Calculated properties

When the trigonal Au3In3BiSb2 (11-20) surface in P3m1, trigonal (4.6 Å film) is calculated with HSE06, the work function is 4.33 eV.

We ran r²SCAN on cubic VCr2 in Fd-3m, cubic and found that its density of states within about 0.4 eV of the Fermi level is 1.144 states/eV per atom.

We ran r2SCAN+rVV10 on Ag3SnSe3 in R-3 and found that its density of states within about 0.4 eV of the Fermi level is 0.290 states/eV per atom.

We ran BLYP on neutral Se_Ag (site 3 of 3) in monoclinic Ag5SnSe6 in C2/m, monoclinic (36-atom cell, from the pure elements) (remark: doubtful: it includes the strain energy of another functional's geometry) and found that its formation energy is 0.82 eV.

When neutral Bi_Ge in monoclinic Y4GeBi2Te in P2/m, monoclinic (32-atom cell, from the pure elements) is calculated with HSE06 (remark: doubtful: it includes the strain energy of another functional's geometry), the formation energy is -0.53 eV.

We ran HSE06+D3(BJ) on neutral Y_i in rhombohedral YHBrI in R3m, rhombohedral (28-atom cell) and found that its theoretical widest gap near the Fermi level is 2.628 eV, its theoretical gap between filled and empty levels is 0.680 eV, its net spin moment of the cell is 3 μB and its largest spin moment on one atom is 0.760 μB.

We ran vdW-DF on the tetragonal Li6S2Se (101) surface in I4/mmm, tetragonal (15.8 Å film) and found that its electron affinity is 1.44 eV.

When Cd_Bi in A15 Nb3Bi (1 in 8) is calculated with r²SCAN, the lattice constant a is 5.347 Å, the mean distance from the doped site to its 12 nearest neighbours is 2.972 Å and the change in volume per atom is -0.266 %.